{"formula": "C₃H₃N₃S₃", "sg": "P1̄, No. 2", "xc": "r2SCAN + SOC", "valence spin splitting [meV]": 0.00, "valence spin splitting coefficient α [eV Å]": 0.00, "conduction spin splitting [meV]": 0.00, "conduction spin splitting coefficient α [eV Å]": 0.00}
{"formula": "CVW", "sg": "P3m1, No. 156", "xc": "DFT-r2SCAN", "unscreened plasma energy of free electrons [eV]": 5.50, "least unscreened plasma energy over polarisations [eV]": 5.21, "lowest plasmon [eV]": 23.61, "sunlight absorbed by an opaque piece [%]": 42, "daylight through a 10 nm film [%]": 23, "width of hyperbolic range [eV]": 0.00}
{"formula": "Cs4Pa3Si4O17", "sg": "C2/m", "xc": "DFT-r2SCAN", "net spin moment (with spin-orbit coupling) [μB per formula unit]": 0.84}
{"formula": "C₁₀H₁₂AgF₄N₂NbO₃", "sg": "Cmme, No. 67", "xc": "r2SCAN+rVV10", "distance to the next valence band [eV]": 0.00}
{"formula": "Mg2Sn2Bi", "sg": "P21/m", "xc": "r2SCAN+rVV10", "nearest neighbours (Mg–Sn) [Å]": 3.02, "nearest neighbours (Mg–Bi) [Å]": 3.10}
{"formula": "Al₃BiPd₁₂", "sg": "P4/mmm, No. 123", "xc": "DFT-r2SCAN", "interband ε2 (3 eV)": 13, "interband ε2 (5 eV)": 5.7}
{"formula": "AgCl₈KPu₂", "sg": "P2/m, No. 10", "xc": "r2SCAN+rVV10 shifted to the HSE06 gap", "onset of direct absorption at 1 per μm [eV]": 3.88, "calculated onset above band gap [eV]": 0.41, "onset of direct absorption at 10 per μm [eV]": 4.64, "direct absorption at 589 nm [per μm]": 0.00, "efficiency of an ideal solar cell 0.5 μm thick by direct absorption [%]": 0.3}
{"formula": "Cu₄In₂TiV", "sg": "P4/mmm, No. 123", "xc": "r2SCAN + SOC", "orbital moments (spins along a, V) [μB]": -0.035, "orbital moments (spins along c, V) [μB]": -0.036}
{"formula": "La4ScZn", "sg": "P4/mmm", "xc": "DFT-r2SCAN", "site moments (Sc) [μB]": -0.74, "site moments (Zn) [μB]": -0.08}
{"formula": "BIn₂Pd₂Pt₄", "sg": "I4/mmm, No. 139", "xc": "DFT-r2SCAN", "permittivity at 633 nm (ε1)": -9.4, "permittivity at 633 nm (ε2)": 27}
{"formula": "Ni₅PSb", "sg": "P4/mmm, No. 123", "xc": "DFT-r2SCAN", "absorption of a small sphere in water (400 to 700 nm) [μm²/μm³]": 19, "absorption of a small sphere in water (700 to 1350 nm) [μm²/μm³]": 5.7}
{"formula": "Ta2FeNi9", "sg": "P4/mmm", "xc": "DFT-r2SCAN", "remark": "metallic, and in good metals electrons carry most of the heat", "bulk over shear modulus": 2.62, "longitudinal sound speed [km/s]": 5.55, "transverse sound speed [km/s]": 2.79, "mean sound speed [km/s]": 3.13, "Debye temperature [K]": 411, "minimum lattice thermal conductivity [W/(m K)]": 1.2}
{"formula": "Ga₃Mg₃Sc₂", "sg": "Pm, No. 6", "xc": "DFT-r2SCAN", "nearest neighbours (Mg–Ga) [Å]": 2.83, "nearest neighbours (Sc–Ga) [Å]": 2.87, "nearest neighbours (Mg–Mg) [Å]": 2.89}
{"formula": "NiFeGaO4", "sg": "Imma", "xc": "r2SCAN+U", "electron effective mass [m_e]": 6.70}
{"formula": "C₁₂H₁₁BrO₄S", "sg": "P1̄, No. 2", "xc": "r2SCAN+rVV10", "electrons per atom (filled shells, C 2p)": 2.7, "band centre from the valence band top (filled shells, C 2p) [eV]": -5.25, "electrons per atom (filled shells, H 1s)": 0.7, "band centre from the valence band top (filled shells, H 1s) [eV]": -5.72, "electrons per atom (filled shells, O 2p)": 4.4, "band centre from the valence band top (filled shells, O 2p) [eV]": -4.23}
{"formula": "YbSe4Br6", "sg": "P-1", "xc": "r2SCAN+rVV10", "mean Bader basin volume (Yb) [Å³]": 15.2, "mean Bader basin volume (Se) [Å³]": 23.7, "mean Bader basin volume (Br) [Å³]": 35.7}